## chromic chloride, nanosheet, strained +1.5% along both in-plane axes
DFT-HSE06 results
magnetization M: 0.75 μ_B/atom